Calculated properties

Crystal  System  Method  Remark  Result
amorphous InGaZnO4 generated with a cooling rate of 3 K/ps  O atom (bonded to 3 In and 1 Zn; 2.59 Å from the defect) at an O vacancy holding two H (charge +2; as one H on metal and a hydroxyl; the missing O was bonded to 2 In and 1 Zn; nearest metals In at 2.1 Å, Zn at 2.1 Å, In at 2.2 Å, Ga at 2.9 Å and Zn at 3.4 Å)  HSE06 on r2SCAN geometries  such values missed their lab check; a learned potential made the glass  C_Q(¹⁷O) -2.68 MHz
silanol-terminated SiO2(101) in the α-cristobalite structure, α_OH = 4.9 OH/nm² (single silanols only)  reaction O-Hf(NEtMe)3* + AcOH → O-Hf(NEtMe)2(OAc)* + HNEtMe (co-reactant's ligand exchange; following O-H* + Hf(NEtMe)4 → O-Hf(NEtMe)3* + HNEtMe; the grafted Hf is bonded to one O and one OH of the surface), 1.63 nm² supercell  rev-vdW-DF2//r2SCAN+rVV10  r2SCAN+rVV10 missed its lab check on barriers; a higher saddle may lie on the way; the saddle may be that of another motion  activation energy with respect to the adsorbed reactant 0.63 eV; transition-state energy relative to the separated reactants -0.16 eV